[rev-vdW-DF2] Ba5Ga5Sn [P-6m2], Pb_Ga center (3-fold site), 1 in 20: density of electronic states g(E) within roughly 0.4 eV on either side of the Fermi level = 0.415 states/eV per atom
[r2SCAN] SrIrCuO5 [C2/c]: volume per atom = 12.7 A^3/atom
[rVV10] CaGeSeO6(11-20) [P312], 4.9 Å film: E_vac − E_VBM = 6.56 eV
[r2SCAN] SrGeN2(001) [P2_1/c], 7.9 Å film: electron affinity (EA) = 1.69 eV